Crystal  Case  Theory  Remark  Result
an O vacancy with added F near the interface of monoclinic HfO2(001) on amorphous SiO2  5.9 Å into the monoclinic HfO2 from interface 1  HISS  one site in one model; not checked against measurements  passivation reaction energy (negative if exothermic) exchanging atoms with F2 molecules (Fermi level at mid-gap of monoclinic HfO2) -5.69 eV; passivation reaction energy (negative if exothermic) from HF, releasing 1/2 H2 (Fermi level at mid-gap of monoclinic HfO2) -2.65 eV
O vacancy with added 2 F near the interface of SiO2 on Si(001) (model 2)  5.2 Å deep in a-SiO2, measured from interface 1  HISS  one site in one model; not checked against measurements  ΔE_pass (molecular F2 reference, EF at Si midgap, negative if exothermic) -10.37 eV; passivation reaction energy (negative if exothermic) from 2 HF, releasing H2 (Fermi level at mid-gap of Si) -4.29 eV